Computed values

Q: What does r2SCAN meta-GGA give for BaPd4B in Pnma, orthorhombic (r2SCAN structure, axes b < a < c)?
A: The mean Fermi velocity vF is 5.01 ×10⁵ m/s.

Q: What does GGA-PBEsol give for orthorhombic V2C (r2SCAN structure, axes a < c < b)?
A: The mean Fermi velocity vF is 2.30 ×10⁵ m/s.

Task: estimate the r2SCAN + spin-orbit coupling result for SrNi12B6 in R-3m, rhombohedral (r2SCAN structure).
Answer: mean Fermi velocity vF 3.00 ×10⁵ m/s

Q: What does r2SCAN + spin-orbit coupling give for LuNiSn in Pnma, orthorhombic (r2SCAN structure, axes b < a < c)?
A: The mean Fermi velocity vF is 5.17 ×10⁵ m/s.

Task: estimate the HSE06 hybrid DFT result for Sc3MgRu2 in P4/mmm, tetragonal (r2SCAN structure).
Answer: mean Fermi velocity vF 5.89 ×10⁵ m/s

Q: What does GGA-PBEsol give for NiAs-type CuSn in P63/mmc, hexagonal (r2SCAN structure)?
A: The mean Fermi velocity vF is 12.3 ×10⁵ m/s.

Q: What does HSE06 hybrid DFT give for hcp Na (r2SCAN structure)?
A: The mean Fermi velocity vF is 11.7 ×10⁵ m/s.

Task: estimate the LAK result for TiAs2 in Pnnm, orthorhombic (r2SCAN structure, axes c < a < b).
Answer: mean Fermi velocity vF 3.67 ×10⁵ m/s

Task: estimate the GGA-PBEsol result for SrAuIn in Pnma, orthorhombic (r2SCAN structure, axes b < a < c).
Answer: mean Fermi velocity vF 5.53 ×10⁵ m/s

Q: What does r2SCAN + spin-orbit coupling give for fcc Cs (r2SCAN structure)?
A: The mean Fermi velocity vF is 6.35 ×10⁵ m/s.

Task: estimate the GGA-PBEsol result for KPb2 in P63/mmc (r2SCAN structure).
Answer: mean Fermi velocity vF 7.90 ×10⁵ m/s

Task: estimate the HSE06 hybrid DFT result for Pd5TlSe in P4/mmm (r2SCAN structure).
Answer: mean Fermi velocity vF 5.34 ×10⁵ m/s

Task: estimate the GGA-PBEsol result for LaRuSi3 in I4mm, tetragonal (r2SCAN structure).
Answer: mean Fermi velocity vF 5.95 ×10⁵ m/s

Task: estimate the GGA-PBEsol result for CaNi2Ge2 in I4/mmm, tetragonal (r2SCAN structure).
Answer: mean Fermi velocity vF 5.50 ×10⁵ m/s

Q: What does r2SCAN meta-GGA give for Ni2Ga in P63/mmc, hexagonal (r2SCAN structure) (remark: the lattice has imaginary phonons at 295 K in one or more functionals)?
A: The mean Fermi velocity vF is 5.03 ×10⁵ m/s.

Task: estimate the r2SCAN meta-GGA result for ScPt2Si in Cmcm (r2SCAN structure, axes a < c < b).
Answer: mean Fermi velocity vF 6.39 ×10⁵ m/s